| crystal | space group | system | method | remark | result |
|---|---|---|---|---|---|
| α-Al2O3 | R-3c | Ga on Al's site next to a vacancy of O, net spin 0 μB at charge 0 and 1 μB at charge -1 | HSE06 + one-dimensional multiphonon theory | the carrier changes its orbital on the way; from an extrapolated curve; such values missed their lab check badly, and real capture can be far faster | direct multiphonon capture cross-section at 300 K (electron capture at charge 0) 1.3e-16 cm²; direct multiphonon capture cross-section at 150 K (electron capture at charge 0) 1.4e-16 cm²; direct multiphonon capture cross-section at 450 K (electron capture at charge 0) 1.4e-16 cm²; direct multiphonon capture coefficient at 300 K (electron capture at charge 0) 2.5e-09 cm³/s; activation energy of the capture cross-section near 300 K (electron capture at charge 0) 0.00 eV |
| β-silicon nitride | P6_3/m | P–P complex (P(Si)–P(Si)), total spin moment of 1 μB in the +1 charge state and 0 μB in the 0 charge state, with a metastable structure in the +1 charge state | HSE06 + one-dimensional multiphonon theory | it has rearranged away from the named sites; one charge is never the lowest (negative U); such values missed their lab check badly, and real capture can be far faster | direct multiphonon capture cross-section at 300 K (hole capture at charge 0) 1.9e-16 cm²; direct multiphonon capture cross-section at 150 K (hole capture at charge 0) 2.3e-16 cm²; direct multiphonon capture cross-section at 450 K (hole capture at charge 0) 1.8e-16 cm²; direct multiphonon capture coefficient at 300 K (hole capture at charge 0) 2.2e-09 cm³/s; activation energy of the capture cross-section near 300 K (hole capture at charge 0) 0.00 eV |
| 4H-silicon carbide | - | Mg–vacancy complex (Mg(Si)–V(Si)), kk configuration on Si sites, total magnetic moment 0 μ_B for q = 0 and 1 μ_B for q = -1, metastable configuration for q = 0 | r²SCAN + one-dimensional multiphonon theory with HSE06 coupling | the same atoms are lower as another defect; may be a broken-symmetry spin state; from an extrapolated curve; near or past the s-wave limit, so it only shows fast capture; depends on where the coupling is taken; such values missed their lab check badly, and real capture can be far faster | direct multiphonon capture cross-section at 300 K (hole capture at charge -1) 1.7e-13 cm² |
| α-quartz silica | P3_221 | P–H complex (P(Si)–H(i)), total spin moment of 1 μB in the +1 charge state and 0 μB in the 0 charge state, with a metastable structure in the +1 charge state | r²SCAN + one-dimensional multiphonon theory with HSE06 coupling | one charge is never the lowest (negative U); one vibration describes it poorly; from an extrapolated curve; such values missed their lab check badly, and real capture can be far faster | direct multiphonon capture cross-section at 300 K (hole capture at charge 0) 1.4e-16 cm² |
| aluminum nitride (AlN) | - | substitutional Pd on the Al site, net spin moment: 1 μB for charge -2, 0 μB for charge -3 | HISS + one-dimensional multiphonon theory with HSE06 coupling | the carrier changes its orbital on the way; such values missed their lab check badly, and real capture can be far faster | direct multiphonon capture cross-section at 300 K (electron capture at charge -2) 2.6e-21 cm² |
| monoclinic HfO2 | P21/c | C on O's site next to Sn on Hf's site, on the O site with 3 Hf neighbours at a mean 2.08 Å, net spin 0 μB at charge +2 and 1 μB at charge +1, in a metastable form at charge +1 | HSE06 + one-dimensional multiphonon theory | it has rearranged away from the named sites; one charge is never the lowest (negative U); from an extrapolated curve; near or past the s-wave limit, so it only shows fast capture; such values missed their lab check badly, and real capture can be far faster | direct multiphonon capture cross-section at 300 K (electron capture at charge +2) 5.2e-13 cm²; direct multiphonon capture cross-section at 150 K (electron capture at charge +2) 1.1e-12 cm²; direct multiphonon capture cross-section at 450 K (electron capture at charge +2) 3.3e-13 cm²; direct multiphonon capture coefficient at 300 K (electron capture at charge +2) 4.9e-06 cm³/s; activation energy of the capture cross-section near 300 K (electron capture at charge +2) -0.03 eV |
| wurtzite GaN | P63mc | Mg on Ga's site next to a vacancy of N, net spin 1 μB at charge +1 and 0 μB at charge 0 | HSE06 + one-dimensional multiphonon theory | one charge is never the lowest (negative U); such values missed their lab check badly, and real capture can be far faster | direct multiphonon capture cross-section at 300 K (hole capture at charge 0) 4.5e-15 cm²; direct multiphonon capture cross-section at 150 K (hole capture at charge 0) 7.7e-15 cm²; direct multiphonon capture cross-section at 450 K (hole capture at charge 0) 3.2e-15 cm²; direct multiphonon capture coefficient at 300 K (hole capture at charge 0) 4.5e-08 cm³/s; activation energy of the capture cross-section near 300 K (hole capture at charge 0) -0.02 eV |
| HZO (HfZrO4) | Pc | substitutional Fe on the Hf site, total spin moment of 4 μB in the +2 charge state and 5 μB in the +1 charge state, with a metastable structure in the +1 charge state | r²SCAN + one-dimensional multiphonon theory with HSE06 coupling | the same atoms are lower as another defect; a lower electronic state was found; the host also self-traps holes; such values missed their lab check badly, and real capture can be far faster | direct multiphonon capture cross-section at 300 K (hole capture at charge +1) 2.4e-17 cm² |
| beta-Ga2O3 | C2/m | Al on Ga's site next to a vacancy of O, on the O site with 3 Ga neighbours at a mean 1.91 Å and the Ga site with 6 O neighbours at a mean 2.00 Å, net spin 1 μB at charge +1 and 0 μB at charge 0, in a metastable form at charge 0 | DD-r²SCAN + one-dimensional multiphonon theory with HSE06 coupling | one charge is never the lowest (negative U); the pair isn't bound at some charges; one vibration describes it poorly; near or past the s-wave limit, so it only shows fast capture; such values missed their lab check badly, and real capture can be far faster | direct multiphonon capture cross-section at 300 K (electron capture at charge +1) 2.7e-13 cm² |
| bixbyite scandium oxide | - | substitutional Al on the Sc site, on Sc bonded to 6 O at 2.12 Å on average, magnetization 0 μB per cell at charge 0 and 1 μB per cell at charge -1 | HSE06 + one-dimensional multiphonon theory | from an extrapolated curve; such values missed their lab check badly, and real capture can be far faster | direct multiphonon capture cross-section at 300 K (electron capture at charge 0) 1e-19 cm²; direct multiphonon capture cross-section at 150 K (electron capture at charge 0) 2.5e-21 cm²; direct multiphonon capture cross-section at 450 K (electron capture at charge 0) 7.3e-19 cm²; direct multiphonon capture coefficient at 300 K (electron capture at charge 0) 1.2e-12 cm³/s; activation energy of the capture cross-section near 300 K (electron capture at charge 0) 0.14 eV |
| BN | F-43m | Cu on B's site, net spin 2 μB at charge 0 and 1 μB at charge -1, in a metastable form at charge 0 | r²SCAN + one-dimensional multiphonon theory with HSE06 coupling | the carrier changes its orbital on the way; from an extrapolated curve; other routes probably dominate; such values missed their lab check badly, and real capture can be far faster | direct multiphonon capture cross-section at 300 K (hole capture at charge -1) 2.1e-18 cm² |
| rutile germanium dioxide | - | substitutional Cu on the Ge site, net spin moment: 4 μB for charge +1, 3 μB for charge 0 | HSE06 + one-dimensional multiphonon theory | from an extrapolated curve; such values missed their lab check badly, and real capture can be far faster | direct multiphonon capture cross-section at 300 K (hole capture at charge 0) 3.8e-18 cm²; direct multiphonon capture cross-section at 150 K (hole capture at charge 0) 5.8e-20 cm²; direct multiphonon capture cross-section at 450 K (hole capture at charge 0) 2.7e-17 cm²; direct multiphonon capture coefficient at 300 K (hole capture at charge 0) 3.9e-11 cm³/s; activation energy of the capture cross-section near 300 K (hole capture at charge 0) 0.14 eV |